## amorphous InGaO_x (In/Ga = 3/1), hydroxyl's O at an O vacancy holding two H (charge +2)
r2SCAN ΔSCF results
remark: a learned potential made the glass; some sites include a lasting rearrangement of the glass
scatter (1σ) of the core-level O 1s binding-energy shift (over 8 sites): 0.45 eV

## amorphous mixed oxide of indium, gallium and zinc in the atomic proportions 4:2:3, hydroxyl's O at interstitial H (charge +1)
r2SCAN ΔSCF results
remark: a learned potential made the glass; some sites aren't minima in HSE06; some sites include a lasting rearrangement of the glass
scatter (1σ) of the core-level O 1s binding-energy shift (over 24 sites): 0.35 eV

## low-density amorphous InGaZnO<sub>4</sub> (5.53 g/cm³), O atom (of those within 4 Å) whose 1s level changes most at an O vacancy holding one H (charge -1; with two electrons trapped on metals)
r2SCAN ΔSCF results
remark: not checked against measurements; a learned potential made the glass; some sites may ionize in a larger cell; some sites aren't minima in HSE06; some sites include a lasting rearrangement of the glass; most sites are probably less stable than at charge +1
scatter (1σ) of the core-level O 1s binding-energy shift (over 29 sites): 0.55 eV

## amorphous InGaO_x (In/Ga = 2/1), hydroxyl's O at interstitial H (charge +1)
r2SCAN ΔSCF results
remark: a learned potential made the glass; some sites include a lasting rearrangement of the glass
scatter (1σ) of the core-level O 1s binding-energy shift (over 33 sites): 0.32 eV

## amorphous GaZnO_x (Ga/Zn = 1/2), hydroxyl's O at interstitial H (charge -1; with two electrons trapped on metals)
LAK ΔSCF on r2SCAN geometries results
remark: a learned potential made the glass; some sites may ionize in a larger cell; some sites aren't minima in HSE06; most sites include a lasting rearrangement of the glass; most sites are probably less stable than at charge +1
scatter (1σ) of the core-level O 1s binding-energy shift (over 32 sites): 0.56 eV

## amorphous GaZnO_x (Ga/Zn = 1/5), O atom (of those within 4 Å) whose 1s level changes most at interstitial H (charge -1)
r2SCAN ΔSCF results
remark: not checked against measurements; a learned potential made the glass; some sites include a lasting rearrangement of the glass; most sites probably have a lower form
scatter (1σ) of the core-level O 1s binding-energy shift (over 27 sites): 0.47 eV

## amorphous InGaO_x (In/Ga = 1/5), O atom (of those within 4 Å) whose 1s level changes most at interstitial H (charge -1)
LAK ΔSCF on r2SCAN geometries results
remark: not checked against measurements; a learned potential made the glass; some sites include a lasting rearrangement of the glass; most sites probably have a lower form
scatter (1σ) of the core-level O 1s binding-energy shift (over 32 sites): 0.42 eV